DFT results

Compound  Space group  Theory  Average bond length from Br to its 4 closest atoms [Å]
triclinic LiNaPb₂Br₄Cl₂  P1  HSE06  2.960